Simulation summary

* amorphous In2O3 capped with amorphous HfO2, In atom (bonded to 4 O at 2.02 to 2.34 Å and 1 N at 2.17 Å; bonded to the added N; 2.2 Å into the amorphous In2O3 from the interface) at an O vacancy with 2 N in place of 2 O beside it (charge +3; spin moment 1 μB; 1.0 Å into the amorphous In2O3 from the interface) in a stack: PBEsol ΔSCF on HSE06 geometries (remark: atoms' shifts narrowly missed their lab check; one small model of the interface; the mean of any spin-split line; includes a wider rearrangement of the stack; an unsure alignment; atoms move off their sites; the defect has rebonded away from its first site) core-level In 3d binding-energy shift (relative to the same atom without the defect) 0.24 eV
* amorphous In-Ga-Zn-O (In:Ga:Zn = 1:4:1), In atom (neighbours O at 2.01, 2.05, 2.09, 2.18 and 2.37 Å; nearest metal Ga at 3.20 Å; 2.63 Å from the defect) at interstitial H (charge +1; as a hydroxyl; nearest metals Ga at 2.4 Å, Zn at 2.5 Å, In at 2.6 Å, In at 2.8 Å and Zn at 3.4 Å): LAK ΔSCF on r2SCAN geometries (remark: not checked against measurements; a learned potential made the glass; without the cell's charged background, about 0.2 eV higher per unit of positive charge) core-level In 3d binding-energy shift (relative to its element's mean in the defect-free film) 0.14 eV
* amorphous Al2O3 on amorphous InGaZnO4, In atom (bonded to 5 O at 2.07 to 2.19 Å; 2.7 Å from the defect's centre; 6.1 Å into the amorphous InGaZnO4 from the interface) at an O vacancy with added 2 H (charge +4; 6.3 Å into the amorphous InGaZnO4 from the interface) in a stack: r2SCAN ΔSCF on HSE06 geometries (remark: atoms' shifts narrowly missed their lab check; one small model of the interface; includes a wider rearrangement of the stack; an unsure alignment; the passivant doesn't stay bonded at the defect) core-level In 3d binding-energy shift (relative to the same atom without the defect) 0.66 eV
* amorphous In-Ga-Zn-O (In:Ga:Zn = 3:2:1), In atom (with a share of the trapped electrons; neighbours O at 2.05, 2.23, 2.25 and 2.27 Å; nearest metal Ga at 2.84 Å; 1.78 Å from the defect) at an O vacancy with one H 2.0 Å away (charge -1; as H on metal; the missing O was bonded to 3 In and 1 Ga; the metals nearest to the vacant site are Ga at 1.8 Å, In at 1.8 Å, In at 2.2 Å, In at 2.4 Å and Ga at 3.8 Å): HSE06 ΔSCF on r2SCAN geometries (remark: not checked against measurements; a learned potential made the glass; it may ionize in a larger cell; metals trap two of the electrons, and in HSE06 such forms are almost never as stable as charge +1; without the cell's charged background, about 0.2 eV higher per unit of positive charge) core-level In 3d binding-energy shift (relative to its element's mean in the defect-free film) -0.85 eV
* amorphous indium gallium oxide with an atomic In:Ga ratio of 1:2, metal with a share of the trapped electrons at an O vacancy holding one H (charge -1; with two electrons trapped on metals): r2SCAN ΔSCF (remark: not checked against measurements; a learned potential made the glass; without the cell's charged background, about 0.2 eV higher per unit of positive charge; some sites may ionize in a larger cell; some sites aren't minima in HSE06; some sites include a lasting rearrangement of the glass; most sites are probably less stable than at charge +1) core-level In 3d binding-energy shift (relative to its element's mean in the defect-free film, mean over 28 sites where that is In) -0.49 eV, core-level In 3d binding-energy shift (relative to its element's mean in the defect-free film, lowest of 28 sites where that is In) -1.09 eV, core-level In 3d binding-energy shift (relative to its element's mean in the defect-free film, highest of 28 sites where that is In) 0.08 eV, core-level In 3d binding-energy shift (relative to its element's mean in the defect-free film, mean over the 5 sites where it's bonded to 3 O) -0.55 eV, core-level In 3d binding-energy shift (relative to its element's mean in the defect-free film, mean over the 13 sites where it's bonded to 4 O) -0.46 eV, core-level In 3d binding-energy shift (relative to its element's mean in the defect-free film, mean over the 6 sites where it's bonded to 5 O) -0.50 eV
* amorphous-phase In2O3, In atom (with a share of the trapped electrons; neighbours O at 2.10, 2.16, 2.16 and 2.58 Å; nearest metal In at 2.75 Å; 3.05 Å from the defect) at interstitial H (charge -1; as a hydroxyl; nearest metals In at 2.6 Å, In at 2.7 Å, In at 2.7 Å, In at 2.9 Å and In at 2.9 Å): HSE06 ΔSCF on r2SCAN geometries (remark: not checked against measurements; a learned potential made the glass; metals trap two of the electrons, and in HSE06 such forms are almost never as stable as charge +1; includes a lasting rearrangement of the glass; without the cell's charged background, about 0.2 eV higher per unit of positive charge) core-level In 3d binding-energy shift (relative to its element's mean in the defect-free film) -0.41 eV
* amorphous In-Ga-Zn-O (In:Ga:Zn = 4:1:1), In atom (with a share of the trapped electrons; neighbours O at 2.05, 2.12 and 2.18 Å; nearest metal In at 2.81 Å; 3.8 Å from the defect) at interstitial H (charge -1; as a hydroxyl; nearest metals In at 2.6 Å, In at 2.6 Å, In at 2.7 Å, Ga at 3.1 Å and In at 3.1 Å): r2SCAN ΔSCF (remark: not checked against measurements; a learned potential made the glass; metals trap two of the electrons, and in HSE06 such forms are almost never as stable as charge +1; includes a lasting rearrangement of the glass; without the cell's charged background, about 0.2 eV higher per unit of positive charge) core-level In 3d binding-energy shift (relative to its element's mean in the defect-free film) 0.06 eV
* amorphous In-Ga-Zn oxide (In:Ga:Zn = 2:1:2), metal with a share of the trapped electrons at interstitial H (charge -1; with two electrons trapped on metals): HSE06 ΔSCF on r2SCAN geometries (remark: not checked against measurements; a learned potential made the glass; without the cell's charged background, about 0.2 eV higher per unit of positive charge; most sites may ionize in a larger cell; some sites aren't minima in HSE06; most sites include a lasting rearrangement of the glass; most sites are probably less stable than at charge +1) core-level In 3d binding-energy shift (relative to its element's mean in the defect-free film, mean over 34 sites where that is In) -0.57 eV, core-level In 3d binding-energy shift (relative to its element's mean in the defect-free film, lowest of 34 sites where that is In) -1.05 eV, core-level In 3d binding-energy shift (relative to its element's mean in the defect-free film, highest of 34 sites where that is In) 0.01 eV, core-level In 3d binding-energy shift (relative to its element's mean in the defect-free film, mean over the 8 sites where it's bonded to 3 O) -0.52 eV, core-level In 3d binding-energy shift (relative to its element's mean in the defect-free film, mean over the 16 sites where it's bonded to 4 O) -0.68 eV, core-level In 3d binding-energy shift (relative to its element's mean in the defect-free film, mean over the 9 sites where it's bonded to 5 O) -0.41 eV